We ran ωB97X-D3(BJ) on the gas-phase reaction Al(CH3)3 + SiH(OSiH3)3 → AlH(CH3)2 + Si(CH3)(OSiH3)3 (second reactant: a molecular model of a hydride; surface modeled: silica) and found that its d(Al–H) of the new bond in the first product is 1.59 angstrom, its Al–H Mayer bond order in the first product (new bond) is 0.94, its partial atomic charge (Hirshfeld) on Al in product 1 is 0.55 e, its distance between the newly bonded Si and C atoms in the second product is 1.84 angstrom, its second-product Mayer bond order for the newly created Si–C bond is 1.22 and its Hirshfeld charge q(Si) at the reaction site of product 2 is 0.57 e.
We ran LAK on NiP3 in Im-3 (r2SCAN structure) and found that its mean Fermi velocity v_F is 3.04 ×10⁵ m/s.
We ran rev-vdW-DF2 on ring-C6 adsorbed on Ru/Si-terminated CsCl-type RuSi(110) (ring-C6: a ring of bare carbon atoms) (remark: this method missed its lab check; the surface itself rearranges) and found that its formation energy relative to CH4(g) and H2(g) is 11.62 eV.
When tetrakis(dimethylamido)molybdenum adsorbed on bare Mo(110) (1.12 nm² cell, gas at 10 Pa) is calculated with transition-state theory on r2SCAN+rVV10 (remark: the adsorbed molecule has a nearly broken bond), the log10 of the fractional coverage of physisorbed or chemisorbed intact molecules in equilibrium with the gas at 250 °C, not counting reactions is 0.0.
We ran DFT-r2SCAN on the Ti_{Ga}-N_{O} complex in monoclinic Ga2O3 (lowest-energy configuration for each charge state) (remark: the pair may not be bound; not checked against measurements) and found that its (+/0) donor level above the valence band is 0.97 eV, its dε(+1/0)/dP, referenced to the VBM is -5 meV/GPa and its d(E_C − E_T)/dp, +1/0 level is 50 meV/GPa.
When the gas-phase ion-pair formation e⁻ + Sc(vinyl)Cl2 → ScCl2⁺ + C2H3⁻ + e⁻ is calculated with B2GP-PLYP-D3(BJ)//ωB97X-D3(BJ) (remark: not checked against measurements), the 0 K thermochemical threshold energy is 10.11 eV.
We ran DFT-r2SCAN on P-4m2 Si3Ge doped with 1.5×10²¹ cm⁻³ Sb (12.5% of the Ge sites) (neutral dopants arranged periodically in an ordered alloy, fixed undoped r2SCAN cell, without spin-orbit interaction) (remark: not checked against measurements) and found that its energy of the conduction valley at 0.33 of the way from Γ to Z relative to the band edge (undoped host) is 0.189 eV and its change on doping in the energy of the conduction valley at 0.33 of the way from Γ to Z relative to the band edge is 0.100 eV.
When Ru substituting for Rh at the Σ5 (310)[001] symmetric tilt grain boundary in CsCl-type RhAl (one solute atom per 0.84 nm²) is calculated with DFT-r2SCAN (remark: not checked against measurements), the E_seg,min (from a substitutional site in bulk RhAl, negative if bound) is 0.16 eV.
When an adatom of Cl on free-standing monolayer PdSe2 (pentagonal) is calculated with DFT-HSE06 (remark: such values missed their lab check), the (+/0) donor level above the valence band is 0.32 eV, the (+/0) donor level below the conduction band is 1.89 eV, the (+1/0) transition level referenced to vacuum is -5.65 eV, the (0/-) acceptor level above the valence band is 1.32 eV, the (0/-) acceptor level below the conduction band is 0.90 eV and the (0/-1) transition level referenced to vacuum is -4.66 eV.
We ran LC-ωPBE-D3(BJ)/SMD//B3LYP-D4 on the cleavage of the silicon–chlorine bond by aqueous F⁻ on a halogen-etched silicon surface modeled as a Si(SiH3)3–Cl cluster (1 further explicit water, etchant at 1 mol/L, associative path) (remark: this method missed its lab check; rough, as its top isn't a saddle; with so few waters the separated reactants lie too high, so the etchant seems too reactive) and found that its Δ‡G at 25 °C (greatest increase from the reactants or any preceding local minimum) is 40.6 kJ/mol and its per-bond log10 TST rate (rate in s⁻¹) for 1 M etchant at T = 25 °C is 5.7.
When gaseous AlMe2(OiPr)⁻ (doublet, anion of: isopropoxodimethylaluminium (DMAI)) is calculated with ωB97X-D3(BJ) (remark: the ion is at best metastable), the Hirshfeld spin population on the isopropoxide ligand is 0.09.
When the gas-phase reaction MoCl5(NCMe) → MoCl5 + MeCN (NCMe: acetonitrile) is calculated with a collision-limit estimate on ωB97M-V//PBE0-D3(BJ) (remark: not checked against measurements), the upper limit of log10 k∞ (k∞ in s⁻¹) at 200 °C is 11.4 and the upper limit of log10 k∞ (k∞ in s⁻¹) at 300 °C is 12.5.
We ran rev-vdW-DF2 on Si2H6* dissociation to 2 SiH3* on Cu(111) (remark: this method missed its lab check; an adsorbate has partly split; it probably has a faster way to split) and found that its energy barrier for the surface reaction from the adsorbed initial state is 0.07 eV.
We ran DFT-PBEsol on C at a Σ = 5 (001) twist boundary in fcc Ir (solute coverage of one atom per 0.74 nm²) (remark: only its sign in r2SCAN was checked against measurements) and found that its ΔW_sep per solute atom (Rice-Wang), solute at the most stable site of either fracture surface, negative for embrittlement is -1.77 eV.
We ran DFT-r2SCAN on a near-interfacial C DB (three back bonds to Si) with added H in a stack of SiO2 on {0001}-oriented 4H-SiC (interface 2 (SiO2 on the carbon face, (000-1), of 4H-SiC), 0.9 Å into the 4H-SiC) (remark: one site in one model; a lower structure may be missing; the same calculation in HSE06 missed its lab check) and found that its energy of the passivation reaction with atoms taken from or returned to H2 molecules, for a Fermi level in the middle of the 4H-SiC band gap (negative when exothermic) is -2.08 eV.
When Mg on Al's site in GaAl7N8 in Cm (an ordered alloy, on the 2a site with 4 N neighbours at a mean 1.90 Å, in the growth that favours it most, with chemical potentials relative to the elements of -0.85 eV for Mg and -2.23 eV for Al) is calculated with r2SCAN with HSE06 band edges + a polaron self-interaction correction (remark: not checked against measurements), the formation energy at the VBM for charge state 0 is 2.14 eV.